Task: estimate the r²SCAN result for an ordered alloy with P on 1 of 8 N sites in TiN (Fm-3m) (neutral Ti8N7P cell of symmetry Fm-3m, in tension along [100], other stresses relaxed) (remark: not checked against measurements; earlier instabilities weren't tested; the pure host has one before its peak).
Answer: ideal tensile strength (first peak of the true stress) 30.2 GPa, engineering tensile strain at the peak stress 15 % and change in the ideal tensile strength from the pure host's -5.1 %

Q: What does rev-vdW-DF2 give for trigonal ZrS2 (zirconium disulphide) (No. 164) (1T, tensile strain along [0001] with all other stresses allowed to relax) (remark: the same calculation in r2SCAN+rVV10 missed its lab check)?
A: The ideal tensile strength (first peak of the true stress) is 1.63 GPa.

Task: estimate the HSE06 on r²SCAN geometries result for a periodically ordered alloy containing 1 Mg_Ga per 8 Ga lattice sites in GaN (gallium mononitride) (No. 186) (wurtzite, charge-neutral Ga7MgN8 supercell, space group P3m1, uniaxial tension along [0001], other stress components relaxed) (remark: not checked against measurements; earlier instabilities weren't tested).
Answer: ideal tensile strength (estimated at r2SCAN's peak strain) 33.0 GPa

Task: estimate the RPBE result for tetragonal TaAl3 (tantalum trialuminide) (No. 139) (D0_22, constant P = 4 GPa, tension ∥ [100], other stress components relaxed, stress and strain relative to the hydrostatically compressed cell) (remark: not checked against measurements; in r2SCAN an instability sets in before the peak).
Answer: ideal tensile strength (first peak of the true stress) 20.9 GPa and engineering tensile strain at the peak stress 13.8 %

Q: What does RPBE give for the hcp Ru symmetric tilt grain boundary with boundary plane (20-21) and tilt axis [1-210] (tension normal to the boundary at 0 K, lateral lattice fixed, 44-site bicrystal, minimum width 2.7 Å, boundary spacing 13 Å, 450 eV cutoff) (remark: not checked against measurements; usually a few % past an instability)?
A: The ideal tensile strength (the highest normal stress) is 33.4 GPa.

Q: What does GGA-PBEsol give for W solute occupying a host-atom site in the Σ5 (210)/[001] symmetric tilt GB of fcc Cu (one W atom per 0.14 nm² of GB area, tension normal to the GB at 0 K, lateral lattice parameters fixed, 30-site bicrystal, minimum width 3.6 Å, GB spacing 12 Å) (remark: not checked against measurements; usually a few % past an instability)?
A: The ideal tensile strength (the highest normal stress) is 23.0 GPa.

Task: estimate the r²SCAN result for cubic ZnSe (zinc monoselenide) (No. 216) ([111] tensile deformation with full transverse and shear relaxation) (remark: this method missed its lab check).
Answer: ideal tensile strength (first peak of the true stress) 10.3 GPa and ratio of the ideal strength to the Young's modulus 0.101

Q: What does GGA-PBEsol give for VSi2 (P6222) (C40 structure, in tension along [0001], other stresses relaxed) (remark: the same calculation in r2SCAN missed its lab check)?
A: The ideal tensile strength (first peak of the true stress) is 37.8 GPa.

Task: estimate the GGA-PBEsol result for an ordered alloy with Be on 1 of 16 Ge sites in Ge (Fd-3m) (neutral Ge15Be cell of symmetry R3m, in tension along [111], other stresses relaxed) (remark: not checked against measurements; earlier instabilities weren't tested).
Answer: ideal tensile strength (first peak of the true stress) 14.9 GPa, engineering tensile strain at the peak stress 21.1 % and change in the ideal tensile strength from the pure host's 10.0 %

Q: What does RPBE give for cubic BaZrO3 (barium zirconium oxide) (No. 221) (cubic perovskite, [111] uniaxial-stress tensile loading, transverse and shear stresses relaxed) (remark: the same calculation in r2SCAN missed its lab check; in r2SCAN an instability sets in before the peak)?
A: The ideal tensile strength (first peak of the true stress) is 47.1 GPa.

Q: What does RPBE give for a periodically ordered alloy containing 1 Be_W per 16 W lattice sites in W (wolfram) (No. 229) (uncharged W15Be ordered cell, symmetry Pm-3m, pulled along [100] under uniaxial stress) (remark: not checked against measurements; earlier instabilities weren't tested)?
A: The ideal tensile strength (first peak of the true stress) is 22.9 GPa, the engineering tensile strain at the peak stress is 12.5 % and the change in the ideal tensile strength from the pure host's is -16.3 %.

Q: What does RPBE give for a periodically ordered alloy containing 1 Os_Mo per 16 Mo lattice sites in Mo (molybdenum) (No. 229) (uncharged Mo15Os ordered cell, symmetry Pm-3m, pulled along [100] under uniaxial stress) (remark: not checked against measurements; earlier instabilities weren't tested)?
A: The ideal tensile strength (first peak of the true stress) is 24.1 GPa, the engineering tensile strain at the peak stress is 11.9 % and the change in the ideal tensile strength from the pure host's is -12.0 %.